- Si dangling bond (backed by three O) with B in place of the Si near the interface of SiO2 on Si0.5Ge0.5(001) strained to Si, 3.2 Å into the a-SiO$_2$ from interface 2: HSE06 (remark: one site in one model; shallow levels aren't counted) thermodynamically stable charge state for all Fermi levels in the Si$_{0.5}$Ge$_{0.5}$ gap 0.00 e